First-principles data

PBEsol on HSE06 geometries run on zinc-blende GaAs in F-43m, Cr-on-Ga substitution (Cr(Ga)), charge -1, spin 2, about Cs symmetry, nucleus: As with 3 Ga at 2.41 to 2.44 Å and 1 Cr at 2.48 Å, 2.48 Å from the atom with the most spin finished: arsenic-75 quadrupolar coupling constant C_Q = -64.7 MHz, local spin population from Voronoi analysis = -0.042 electrons